Calculated properties

PtSeTe in P-3m1 by rev-vdW-DF2 -> formation energy from the elements -0.35 eV per atom